Calculated properties

At the PBEsol level, InAl3As4 (space group P3m1, #156) (remark: without LO-TO splitting) shows a top zone-centre optical mode of 368 1/cm.
According to r2SCAN, NaBa4CuC2O10 (space group I-42m) (at 6 GPa) has a calculated smallest direct gap of 2.171 eV.
At the TASK level, Mg2Zn2S3Te (space group Amm2) (at 3 GPa) shows a calculated smallest direct gap of 2.630 eV.
According to vdW-DF3-opt2, TiS2 (titanium disulphide) (space group P42/mnm, #136) (at 6 gigapascals) has a min. optical phonon freq. at Γ (imag. as negative) of -40.83 1/cm.
At the HSE06 level, Mg2CdNd (space group Fm-3m) shows a G_Hill of 24.11 GPa, a Young's modulus E in the Hill approximation of 66.30 GPa, an elastic modulus C11 of 109.0 GPa, an elastic modulus C12 of 77.95 GPa, an elastic modulus C44 of 32.41 GPa and a maximum zone-centre vibrational frequency of the computational cell of 211.7 1/cm.
At the rVV10 level, beta-anhydrous oxalic acid shows a min. optical phonon freq. at Γ (imag. as negative) of 69.38 1/cm.
According to SevenNet-l3i5 (machine-learned potential), TaW2MoCo2 (space group Fmm2, #42) has a G_Hill of 67.30 GPa, a Young's modulus E in the Hill approximation of 186.1 GPa, a ν_VRH of 0.383, a polycrystalline longitudinal sound velocity of 4.930 km s⁻¹, an aggregate shear-wave velocity VS of 2.150 km s⁻¹ and an elastic Debye temperature θD of 296.5 K.
According to SCAN+rVV10, D019 Fe3Sn (space group P63/mmc) (-2.4% biaxial strain in the (0001) plane) has a calculated energy band gap of 0.00 eV.
According to DD-r2SCANH, YHOSe (space group P21/m, #11) has a calculated smallest direct gap of 4.492 eV.
At the HSE06 level, Hg4ZnS4Te (space group Imm2, #44) shows a calculated smallest direct gap of 0.188 eV.
According to PBEsol, HfZr2N4 (space group Cm) has a mean atomic volume of 13.2 Å3/atom.
At the PBEsol level, Sc4Zn3CdSn4 (space group Imm2) shows an average distance d_avg from Cd to the 3 nearest atoms of 2.731 Å.
According to PET-OMAD-S (machine-learned potential), WNi2 (space group Immm, #71) has a mean atomic volume of 12.0 Å3/atom.
According to LDA, TiP-type hafnium monophosphide has an average DOS within approximately ±0.2 eV of the Fermi level of 0.239 states/eV per atom.
At the r2SCAN level, BaCu2O2 (space group I41/amd, #141) (+6.75% shear, axes [001] and [100]) shows an average nearest-neighbor distance ⟨dNN⟩ of 1.986 Å, a shortest O–X distance (X in the first shell) of 1.819 Å and a longest O bond length in the first coordination shell of 1.834 Å.
At the HSE06+D3(BJ) level, TiPt2S2Se4 (space group Cm, #8) (with the lattice vectors of ZrPt2S2Se4) shows a calculated energy band gap of 1.05 eV.